Calculated properties

- OsCsCl3 [P63/mmc]: r2SCAN heat of formation -0.96 eV/atom